First-principles data

We ran r2SCAN+rVV10 on near-interfacial oxygen vacancy in the SiO$_{2}$/Ge(001) system (0.5 Å into the amorphous SiO2 from interface 1, total charge 0, reaction: Si-Ge + H2 → Si-H + H-Ge) (remark: one path at one site in one model; an end point may not be fully relaxed; may include a change elsewhere in the stack; more than one step, with one saddle converged; not checked against measurements) and found that its E$_{TS}$ − E(site⁰) − E(H$_{2}$, gas) is 1.79 eV.
We ran r²SCAN on an intact Si–N bond near the interface between Si$_{3}$N$_{4}$ and Si(001) (1.8 Å into the amorphous Si3N4 from interface 1, total charge 0, reaction: among the atoms of Si-N + H2, a step that breaks H-H and forms Si-H, Si-H and N-H) (remark: one path at one site in one model; a more direct path may be much lower; not checked against measurements) and found that its E$_{TS}$ − E(site⁰) − E(H$_{2}$, gas) is 1.85 eV.
We ran HISS on an intact Si-O bond near the HfO$_{2}$/SiO$_{2}$/Si(110) interface (1.0 Å into the amorphous SiO2 from interface 1, the upper (110) face of Si against SiO2, total charge 0, reaction: among the atoms of Si-O + H2, a step that breaks H-H and forms O-H and Si-H) (remark: one path at one site in one model; a more direct path may be much lower; may include a change elsewhere in the stack; not checked against measurements) and found that its E$_{TS}$ − E(site⁰) − E(H$_{2}$, gas) is 2.43 eV.